NiSi (nickel monosilicide) in Pnma, orthorhombic, Pt on one Ni site paired with N displaced from the center of a second, vacant Ni site, MnP structure type, 96-site cell, separated by 3.56 Å (3.85 Å between the unrelaxed lattice sites), 1 common host neighbour(s), N with 3 Si and 1 Ni neighbours by r²SCAN => d_min(N-Si) 1.80 angstrom, displacement of N from the ideal lattice site 1.03 angstrom